Computed values

crystal, method, remark, result
substitutional Nb on the Mo site next to S vacancy in freestanding 2H-MoS2 monolayer, HSE06, not checked against measurements, "formation energy when neutral (from bcc Nb, bcc Mo and α-S) 2.28 eV"
intralayer Si interstitial in free-standing monolayer 2H-WS2, HSE06, the same atoms are lower as another defect; not checked against measurements, formation energy when neutral (from diamond-structure Si) 5.17 eV
selenium ad-atom on a single freestanding sheet of 2H-phase MoTe2, r2SCAN+rVV10, not checked against measurements, "ΔH_f (neutral, Δμ_Se = 0, bulk Se reference) 0.93 eV"
vacancy of B beside an adatom of H in free-standing monolayer h-BN, rev-vdW-DF2, "a lower bound, as the guest's own compounds aren't counted; not checked against measurements", "ΔE_f, neutral charge state, B-rich, H supplied by H2 gas 7.33 eV; ΔE_f, neutral charge state, N-rich, H supplied by H2 gas 4.78 eV"
NH occupying one S site in an unsupported 1T-phase SnS2 monolayer, rev-vdW-DF2, not checked against measurements, "formation energy when neutral (from N2 gas, H2 gas and α-S) 0.34 eV"
free-standing InSe monolayer with C at the In site, rev-vdW-DF2, not checked against measurements, formation energy when neutral (from graphite and solid In) 4.86 eV
Zn on W's site in free-standing monolayer 2H-WSe2, rev-vdW-DF2, not checked against measurements, "formation energy for charge state q = 0, with μ_Zn from hexagonal close-packed Zn and μ_W from body-centered cubic W 4.08 eV"
Ti on Se's site in free-standing monolayer 2H-MoSe2, rev-vdW-DF2, not checked against measurements, formation energy when neutral (from hcp Ti and solid Se) 2.47 eV
Pt on Pd's site in free-standing monolayer PdSe2 (pentagonal), r2SCAN+rVV10, not checked against measurements, formation energy when neutral (from fcc Pt and fcc Pd) -0.03 eV
an adatom of Ti on free-standing monolayer 1T-ZrS2, HSE06, not checked against measurements, ΔH_f for q = 0 with hcp Ti as the reservoir 0.10 eV
an adatom of Au on free-standing monolayer 1T-HfS2, rev-vdW-DF2, depends on the cell's size; not checked against measurements, uncharged-defect formation energy (μ_Au from bulk fcc Au) 2.10 eV